Simulation summary

reaction Rh(EtCp)(CO)2(g) + 41/2 O3(g) → Rh(s) + 9 CO2(g) + 41/2 O2(g) + 9/2 H2O(g) by CCSD(T) with measured sublimation enthalpies -> ΔH<sub>r</sub> at 298 K -76.35 eV
oxygen vacancy point defect in non-crystalline In<sub>2</sub>O<sub>3</sub>, independent structural model 5 with 180 atoms by HISS + transition-state theory with r²SCAN prefactors (remark: a learned potential made the glass; not checked against measurements) -> log10 D (cm²/s) at 100 °C, q = +2 -18.4, log10 D (cm²/s) at 200 °C, q = +2 -14.6, log10 D (cm²/s) at 300 °C, q = +2 -12.2, log10 D (cm²/s) at 400 °C, q = +2 -10.5
α-cristobalite SiO<sub>2</sub>(101) slab with single (Q3) silanols at a coverage of 4.9 nm⁻², surface O atom (bonded to Si, and to Mg of the adsorbate; 0.4 Å below the adsorbate-free surface's top heavy atom) beside the adsorbed product of the step Mg-O-H* + HfCl4 → Mg-O-HfCl3* + HCl (earlier: MgCp2 binds at O-H and loses Cp as CpH, then H2O replaces the grafted group's Cp with OH, releasing CpH), areal coverage of 0.61 per square nanometer by PBEsol ΔSCF on r²SCAN+rVV10 geometries (remark: its lab check passed, but had no case like this; the product may have lower forms) -> binding energy E<sub>b</sub> of the oxygen 1s level with respect to the vacuum level of the surface without adsorbates (calibrated to one measured line) 535.88 eV, O 1s CLS relative to the substrate component -2.07 eV
interstitial O in amorphous In-Ga oxide (In:Ga = 1:2), at a site where it rests at charge 0 as a peroxide ion, with O bonded to Ga at 1.95 Å, In at 2.36 Å, and O bonded to Ga at 1.91 Å, In at 2.17 Å, Fermi level at the conduction band minimum, against ½O2 by DD-PBE0 (remark: a learned potential made the glass; not checked against measurements, and a related check on crystals missed; a single hole may be bound too weakly; one site in one model; includes a lasting rearrangement of the glass) -> formation energy of the defect in the -1 charge state -0.31 eV
the gas-phase dissociative ionization e⁻ + ZrCl(NH2) → Zr(NH2)⁺ + Cl + 2 e⁻ by B2GP-PLYP-D3(BJ)//ωB97X-D3(BJ) (remark: not checked against measurements; a ground state's spin is unsure) -> thermochemical onset at 0 K 11.24 eV
H interstitial at the SiO<sub>2</sub>/Si<sub>0.75</sub>Ge<sub>0.25</sub>(110) interface (Si<sub>0.75</sub>Ge<sub>0.25</sub> strained to Si), d = 8.5 Å from interface 2 into Si<sub>0.75</sub>Ge<sub>0.25</sub>, q = +1: 2 Si neighbours, q = -1: 1 Si neighbours by HSE06 (remark: one site in one model) -> net spin polarization N↑ − N↓ in charge state -1 0.00 Bohr magnetons, shortest interatomic distance from the H atom to a bonded neighbour, Si, charge state -1 1.649 Å, intrinsic atomic orbital charge, H atom, q = -1 -0.23 e
Hf(MeCp)2Me(OMe) adsorbed on hydroxylated α-Al2O3(0001), with 15.3 bridging OH per nm², molecularly adsorbed at 0.73 per nm² by r²SCAN+rVV10 -> shortest O-H···O hydrogen bond length, from surface H to acceptor O 2.13 Å, largest Hf-O bond length change upon adsorption 0.045 Å, largest Hf-C bond length change upon adsorption 0.038 Å, largest C-O bond length change upon adsorption 0.020 Å
HF on the mixed aluminum/iridium-terminated IrAl (110) surface by optB88-vdW//rev-vdW-DF2 (remark: the same calculation in rev-vdW-DF2 missed its lab check) -> adsorption energy, with more negative values meaning stronger binding -0.29 eV
Cu substituting for Al at the Σ3 (112)[1-10] symmetric tilt grain boundary in L12 Al3Sc, most stable site, one solute atom per 1.64 nm² by r2SCAN -> shortest Cu-Al distance from the solute 2.57 Å, shortest Cu-Sc distance from the solute 2.79 Å, Bader charge of the copper solute -1.18 e, Voronoi volume of the Cu solute 15.4 Å³
isolated Mn atom on substrate-free 1T-HfSe<sub>2</sub> single layer with a cross-layer Se vacancy pair on nearest-neighbour top and bottom sites, adatom binding site, substrate supercell of 46 atoms by HSE06+rVV10 on r²SCAN+rVV10 geometries -> HOMO energy referenced to vacuum at the atom-bearing face -4.79 eV, lowest unoccupied level relative to vacuum on the atom side -4.53 eV
gaseous V(O)Me⁻, quartet, anion of: methyloxovanadium by ωB97X-D3(BJ) -> V–O interatomic distance 1.625 Å, V–C interatomic distance 2.169 Å, θ_C-V-O 129 degrees
amorphous indium gallium zinc oxide with an atomic ratio of In:Ga:Zn = 4:2:3, O atom (bonded to 2 In and 1 Ga at 1.90 to 2.11 Å), undefected host, quenched structure no. 1 by r2SCAN (remark: such values missed their lab check; a learned potential made the glass) -> ¹⁷O C_Q 5.11 MHz, quadrupole asymmetry parameter η 0.24
surface reaction CH<sub>3</sub>CH(ads) + O(ads) → CH<sub>2</sub>CH(ads) + OH(ads) on W(110) by harmonic transition-state theory on RPBE//rev-vdW-DF2 -> log10(k<sub>f</sub>/s⁻¹) at 200 °C, per site at unit coverages -1.3, log10(k<sub>f</sub>/s⁻¹) at 300 °C, per site at unit coverages 1.2, log10(k<sub>f</sub>/s⁻¹) at 400 °C, per site at unit coverages 2.9, lg(k<sub>rev</sub>/s⁻¹) at 300 °C, site-normalised, unit coverages 5.9
phosphorus–yttrium neutral-atom pair in isolation, lowest electronic state found, relative to the separated-atom limit by scalar-relativistic r²SCAN (remark: not checked against measurements) -> V(r = 1.1 Å) 76.10 eV, V(r = 1.2 Å) 49.09 eV, V(r = 1.3 Å) 31.75 eV, V(r = 1.4 Å) 20.65 eV, V(r = 1.5 Å) 12.72 eV, V(r = 1.6 Å) 7.370 eV
amorphous indium gallium zinc oxide with an atomic ratio of In:Ga:Zn = 1:2:1, Ga atom (with a share of the trapped electrons; neighbours O at 1.85, 1.87 and 1.95 Å; nearest metal In at 2.56 Å; 1.63 Å from the defect) at an O vacancy (charge 0; the missing O was bonded to 1 In, 2 Ga and 1 Zn; nearest metals Ga at 1.6 Å, In at 1.7 Å, Ga at 2.1 Å, Zn at 2.5 Å and Zn at 3.6 Å) by r2SCAN (remark: such values missed their lab check; a learned potential made the glass) -> C_Q(⁷¹Ga) 25.8 MHz, quadrupole asymmetry parameter η 0.54
N at the Σ11 (113)[1-10] symmetric tilt grain boundary in fcc Ir, most stable interstitial site, one solute atom per 0.86 nm² by r2SCAN (remark: this method missed its lab check) -> E<sub>seg</sub> relative to an interstitial site in bulk Ir (negative if bound) -0.50 eV
CH<sub>2</sub>C⁺ + N + 2e⁻ channel in electron ionization of gaseous CH<sub>2</sub>CN, parent molecule: cyanomethyl radical by ωB97M-V//ωB97X-D3(BJ) (remark: not checked against measurements) -> thermochemical onset at 0 K 17.59 eV
a free-standing (011) film of 8 cation layers cut from polar orthorhombic (Pmn21) HfO2, indexed on a 3.4 × 5.1 × 3.8 Å cell, bare, faces named by its polarization as cut by r²SCAN+rVV10 (remark: not checked against measurements; the film left that phase as it relaxed, and what it became depends on the search; the phase may yet survive in DFT; a lower form may have been missed) -> ⟨M–O⟩ bond length of 2-coordinated O at the positive polar (P⁺) termination 1.98 Å, mean Bader partial charge on oxygen atoms bridging 2 cations at the face toward which the polarization points -1.22 e, ⟨M–O⟩ bond length of 3-coordinated O at the positive polar (P⁺) termination 2.13 Å, mean Bader partial charge on oxygen atoms bridging 3 cations at the face toward which the polarization points -1.33 e, ⟨M–O⟩ bond length of 4-coordinated O at the positive polar (P⁺) termination 2.19 Å, mean Bader partial charge on oxygen atoms bridging 4 cations at the face toward which the polarization points -1.35 e
wurtzite BeO in P6<sub>3</sub>mc, No. 186, (H<sub>i</sub>–F<sub>O</sub>) defect complex, ground-state configuration in each charge state by HSE06 (remark: not checked against measurements) -> relaxation volume (charge state -2, electron reservoir at the VBM) 15.3 Å³, trace of the relaxation volume tensor for q = -2, E<sub>F</sub> at the CBM -0.7 Å³, ∂E^f/∂ε<sub>biax</sub>, (001) plane, tensile ε > 0, q = -2, E<sub>F</sub> = VBM -275 meV/%, lowest slope of formation energy vs. tensile strain among defect orientations, uniaxial stress along [100], charge -2, Fermi level at the valence band maximum -107 meV/%, maximum strain derivative of the defect formation energy over orientations, uniaxial tension along [100], charge state -2, Fermi level at the VBM -96 meV/%
IrO<sub>2</sub> in P4<sub>2</sub>/mnm, No. 136, point defect W<sub>i</sub> by PBEsol on r²SCAN geometries (remark: not checked against measurements; it pushes an atom of Ir off its site) -> impurity formation energy of W with μ_W = E<sub>bulk</sub>(W) 2.87 eV
CrBa<sub>3</sub>N<sub>3</sub> in P6<sub>3</sub>/m, No. 176, r2SCAN-relaxed structure by r²SCAN + spin-orbit coupling + Boltzmann transport with a constant mean free path (remark: the same calculation in r2SCAN missed its lab check; the structure isn't fully relaxed; so anisotropic that a polycrystal's value can lie far from the mean; numerically unsure, as it hardly conducts in one direction) -> effective carrier density derived from the magnitude of the averaged Hall coefficient at 295 K 0.0442 ×10²² cm⁻³
the gas-phase dissociative electron attachment e⁻ + WFCl3 → WFCl2⁻ + Cl by B2GP-PLYP-D3(BJ)//ωB97X-D3(BJ) (remark: not checked against measurements; a ground state's spin is unsure) -> thermochemical onset at 0 K 2.43 eV
the reaction CH3C(C)C(C)CH2* + O* → CH3C(C)C(C)CH* + OH* on Ru(10-11) by harmonic transition-state theory on optB88-vdW//rev-vdW-DF2 (remark: the same calculation in rev-vdW-DF2 missed its lab check on barriers) -> log10(k<sub>f</sub>/s⁻¹) at 200 °C, per site at unit coverages -5.6, log10(k<sub>f</sub>/s⁻¹) at 300 °C, per site at unit coverages -2.3, log10(k<sub>f</sub>/s⁻¹) at 400 °C, per site at unit coverages 0.0, lg(k<sub>rev</sub>/s⁻¹) at 300 °C, site-normalised, unit coverages 3.0
amorphous indium gallium zinc oxide with an atomic ratio of In:Ga:Zn = 2:1:1, Zn atom (bonded to 4 O; 2.85 Å from the defect) at interstitial H (charge +1; as a hydroxyl; nearest metals Zn at 2.2 Å, Ga at 2.4 Å, Zn at 2.4 Å, In at 2.6 Å and In at 2.8 Å) by r2SCAN (remark: not checked against measurements; a learned potential made the glass; without the cell's charged background, about 0.2 eV higher per unit of positive charge; with the core hole its sign may differ) -> ΔE<sub>B</sub>(Zn 1s, initial state) with respect to the pristine-film Zn average 0.35 eV, initial-state Zn 1s core-level binding energy shift relative to the same atom in the defect-free structure 0.19 eV
amorphous indium gallium zinc oxide with an atomic ratio of In:Ga:Zn = 3:2:1, O atom (neighbours Ga at 2.00 Å (which has 5 O), In at 2.06 Å (6 O), In at 2.11 Å (6 O), In at 2.20 Å (6 O)), undefected host, quenched structure no. 2 by HSE06 ΔSCF on r²SCAN geometries (remark: not checked against measurements; a learned potential made the glass) -> XPS chemical shift ΔE<sub>b</sub> of the O 1s level relative to its mean in the defect-free film 0.15 eV
GeCl<sub>2</sub>Br⁺ + Br + 2e⁻ channel in electron ionization of gaseous GeCl<sub>2</sub>Br<sub>2</sub> by r²SCAN-D4//ωB97X-D3(BJ) (remark: not checked against measurements) -> thermochemical onset at 0 K 11.53 eV
diamond cubic Si in Fd-3m, No. 227, point defect Ir<sub>i</sub>, ground-state configuration in each charge state by DD-r²SCAN (remark: the spin is unsure) -> transition level ε(+/0) measured from the VBM 0.24 eV, linear pressure coefficient of ε(+1/0) − E<sub>VBM</sub> -11 meV/GPa, pressure coefficient of the (+1/0) transition level relative to the conduction band, as depth below the CBM -6 meV/GPa [measured: Si (Fd-3m): defect level below the conduction band 0.16 eV (for Ir, donor, interstitial, tentative assignment)]
Co-site Cu at the Σ11 symmetric tilt grain boundary with (113) boundary plane and [1-10] tilt axis in fluorite CoSi<sub>2</sub>, on a Co site at a distance of 1.3 Å from the grain boundary plane, 1 solute atom per 0.94 nm² of boundary by r2SCAN (remark: not checked against measurements) -> energy change on moving the solute from a substitutional site in bulk CoSi<sub>2</sub> to the segregation site -0.01 eV
zinc blende AlN with Hf on 12.5% of the cation sites and compensating vacancies on 4.17% of the cation sites, stress-free, one quasi-random Al40Hf6N48 cell by r²SCAN+rVV10 (remark: not checked against measurements) -> a 4.426 Å
atomic Al overlayer on NiAl(110) with both Al and Ni exposed, supercell area of 0.94 nm² by optB88-vdW//rev-vdW-DF2 (remark: not checked against measurements) -> E<sub>f</sub> per adsorbate at 1.1 nm⁻² (average, referenced to bulk Al) 0.12 eV, E<sub>f</sub> per adsorbate at 12.8 nm⁻² (average, referenced to bulk Al) -0.32 eV
the gas-phase dissociative ionization e⁻ + CoO(OH)2 → Co(OH)2⁺ + O + 2 e⁻ by PBE0-D3(BJ)//ωB97X-D3(BJ) (remark: not checked against measurements) -> thermochemical onset at 0 K 11.46 eV
rutile SnO<sub>2</sub> (221)[1-10] symmetric tilt grain boundary by r2SCAN (remark: not checked against measurements; the cut leaves faces that lie above the crystal's plain ones) -> ideal work of separation 2.18 J/m2